The (112̄0) face of hexagonal In₂Bi (space group P6₃/mmc) (10.8 Å thick film) was studied in PW91, where its mean density of states in a window of roughly ±0.2 eV centred on EF equals 0.486 states/eV per atom.
Within PBEsol, the (101̄0) face of hcp ruthenium metal (11.8 Å thick film) is found to have a mean density of states in a window of roughly ±0.2 eV centred on EF of 1.208 states/eV per atom.
Within PBE, the (11-20) surface of TiRh (space group P-6m2) (7.1 Å film) is found to have a mean density of states in a window of roughly ±0.2 eV centred on EF of 1.497 states/eV per atom.
Within optB88-vdW, a sheet of GeSe2 (space group P-3m1) (2 layers) is found to have a mean density of states in a window of roughly ±0.2 eV centred on EF of 0.284 states/eV per atom.
Within WC, the (010) surface of TiAl2 (space group Cmmm) (12.1 Å film) is found to have a mean density of states in a window of roughly ±0.2 eV centred on EF of 0.469 states/eV per atom.
The (111) face of cubic elemental silver (space group Fm3̄m) (7.2 Å thick film) was studied in PBEsol (remark: doubtful), where its mean density of states in a window of roughly ±0.2 eV centred on EF equals 0.309 states/eV per atom.
Within r2SCAN+rVV10, a (10-11) film of trinickel disulfide (about 12 Å thick, with magnesium in place of the outermost nickel) is found to have a mean density of states in a window of roughly ±0.2 eV centred on EF of 0.544 states/eV per atom.
Within PBE, the (001) surface of WGe2 (space group I4/mmm) (12.4 Å film) is found to have a mean density of states in a window of roughly ±0.2 eV centred on EF of 0.741 states/eV per atom.
Within PBE, η-AuSn₄ (space group Ccce) is found to have a mean density of states in a window of roughly ±0.2 eV centred on EF of 0.452 states/eV per atom.
The (112̄0) face of WC-type niobium mononitride (8.8 Å thick film) was studied in PBEsol, where its mean density of states in a window of roughly ±0.2 eV centred on EF equals 0.561 states/eV per atom.
The (001) face of tetragonal cadmium metal (space group I4/mmm) (7.2 Å thick film) was studied in r2SCAN, where its mean density of states in a window of roughly ±0.2 eV centred on EF equals 0.418 states/eV per atom.
Within PBEsol+SOC, rhombohedral SnCSi₆ (space group R3m) is found to have a mean density of states in a window of roughly ±0.2 eV centred on EF of 0.107 states/eV per atom.